Simulation summary

| Formula | Symmetry | Method | Remark | Energy of mixing from PdTe2 and HfTe2 in the P-3m1 structure [meV/atom] |
|---|---|---|---|---|
| Hf2PdTe6 | R-3, no. 148 | GGA-PBEsol | doubtful: the cell and its end members may not have kept one structure | 95.09 |
| HfPd2Te6 | R-3, no. 148 | LDA | doubtful: the cell and its end members may not have kept one structure | 137.2 |